First-principles data

crystal  symmetry  theory  formation energy [eV/atom]  lab value
Ti2VO4  Fdd2  HSE06  -2.89  -
Sr23ScHf4O32  Cmmm  r²SCAN0  -3.16  -
Sc3Co7B2  R-3m  r²SCAN  -0.34  -
Cs4PbCl6  R-3c  r²SCAN+rVV10  -2.11  -
Cu3GeS4  Pmn21  r²SCAN  -0.43  -
CdAs2  I4122  r²SCAN+rVV10  -0.13  formation enthalpy -4.2 kcal/mol (298 K)
Ta3S2  Aem2  r²SCAN+rVV10  -0.89  -
double perovskite La2NiPtO6  -  r²SCAN  -2.38  -